DFT results

Compound, Symmetry, System, Theory, Remark, Result
hafnium zirconate, "P2₁, monoclinic", "nitrogen at an interstitial site, ordered phase of the alloy", HSE, a lower state may be missing; a further charge may be stable; this method missed its lab check, highest stable charge state 3 e; lowest stable charge state -3 e
t-zirconium oxide, -, vanadium-for-zirconium substitution, DD-RSH-CAM, this method missed its lab check, highest stable charge state 1 e; lowest stable charge state -3 e
rhombohedral Bi2Te3, R-3m, Cr on Bi's site, DD-RSH-CAM, this method missed its lab check, highest stable charge state 0.00 e; lowest stable charge state -1 e
2H-molybdenum(IV) sulfide, "P6₃/mmc, hexagonal", tin-for-sulfur substitution, DD-RSH-CAM, a charge may not be stable, highest stable charge state 1 e
tetragonal PbTiO3, P4mm, Mg on Ti's site, DD-RSH-CAM, a further charge may be stable, highest stable charge state 0.00 e; lowest stable charge state -2 e
4H-carborundum, -, palladium at an interstitial site, DD-RSH-CAM, a lower state may be missing; a further charge may be stable; this method missed its lab check, highest stable charge state 2 e; lowest stable charge state 0.00 e
baddeleyite-type hafnium dioxide, -, cobalt-for-hafnium substitution, r2SCAN with HSE06 band edges, this method missed its lab check, highest stable charge state 1 e; lowest stable charge state -3 e
Al₇BN₈, "Cm, monoclinic", "tungsten-for-aluminum substitution, alloy with ordered site occupancy, 4b crystallographic site with 4 adjacent nitrogen atoms, 1.90 Å away on average", HSE, -, highest stable charge state 3 e
2H-tungsten(IV) selenide, -, niobium-for-tungsten substitution, HSE, this method missed its lab check, highest stable charge state 0.00 e; lowest stable charge state -1 e
C, Fd-3m, interstitial Co, HSE, a lower state may be missing; a further charge may be stable; this method missed its lab check, highest stable charge state 1 e; lowest stable charge state -1 e
cubic boron monoarsenide, "F4̄3m, cubic", magnesium at an interstitial site, HSE, a lower state may be missing; a further charge may be stable; this method missed its lab check, highest stable charge state 2 e; lowest stable charge state 0.00 e
h-BN, P63/mmc, Ta on B's site, r2SCAN+rVV10 with HSE06 band edges, -, highest stable charge state 2 e
tetragonal barium titanium oxide, "P4mm, tetragonal", zirconium-for-barium substitution, DD-RSH-CAM, the perfect host is probably unstable at 0 K; a further charge may be stable, highest stable charge state 2 e; lowest stable charge state 0.00 e
zincblende boron monophosphide, "F4̄3m, cubic", chlorine at an interstitial site, HSE, a lower state may be missing; this method missed its lab check, highest stable charge state 1 e
2H-tungsten disulphide, -, zinc at an interstitial site, HSE, a further charge may be stable; a lower state may be missing; this method missed its lab check, highest stable charge state 2 e; lowest stable charge state 0.00 e
cubic SrTiO3, Pm-3m, Ta on Ti's site, HSE, a further charge may be stable; this method missed its lab check, highest stable charge state 1 e; lowest stable charge state 0.00 e